- K2TlAlO4 in #82: DFT-r2SCAN average Bader charge of K 0.84 e, average Bader charge of Tl 1.46 e, average Bader charge of Al 2.54 e, average Bader charge of O -1.42 e
- Sr4Y3F17 in #1: DFT-r2SCAN average Bader charge of Sr 1.74 e, average Bader charge of Y 2.41 e, average Bader charge of F -0.83 e
- Y3RhPt2Zn2Sn in #38: DFT-r2SCAN average Bader charge of Y 1.74 e, average Bader charge of Rh -1.28 e, average Bader charge of Pt -1.85 e, average Bader charge of Zn -0.07 e, average Bader charge of Sn -0.08 e
- Cs2HgSb4S8 in P-1: r²SCAN+rVV10 average Bader charge of Cs 0.84 e, average Bader charge of Hg 0.53 e, average Bader charge of Sb 1.19 e, average Bader charge of S -0.87 e
- V4FeGe3 in #140: DFT-r2SCAN average Bader charge of V 0.82 e, average Bader charge of Fe 0.12 e, average Bader charge of Ge -1.14 e
- SrCa2YAu4 in R-3m: DFT-r2SCAN average Bader charge of Sr 1.35 e, average Bader charge of Ca 1.38 e, average Bader charge of Y 1.74 e, average Bader charge of Au -1.46 e
- La3AuO6 in #10: DFT-r2SCAN average Bader charge of La 2.13 e, average Bader charge of Au 1.07 e, average Bader charge of O -1.24 e
- Na2S·5H2O in #63: r²SCAN+rVV10 average Bader charge of Na 0.89 e, average Bader charge of O -1.26 e, average Bader charge of H 0.58 e, average Bader charge of S -1.31 e
- Sc3P2Se in #164: DFT-r2SCAN average Bader charge of Sc 1.69 e, average Bader charge of P -1.83 e, average Bader charge of Se -1.39 e
- MnIr5Al4 in P4/mmm: DFT-r2SCAN average Bader charge of Mn 0.96 e, average Bader charge of Ir -2.02 e, average Bader charge of Al 2.28 e
- La4Si2O7Se3 in #141: DFT-r2SCAN average Bader charge of La 2.07 e, average Bader charge of Si 3.31 e, average Bader charge of O -1.60 e, average Bader charge of Se -1.23 e
- Ba2ScO4 in I4/mmm: DFT-r2SCAN average Bader charge of Ba 1.55 e, average Bader charge of Sc 2.05 e, average Bader charge of O -1.29 e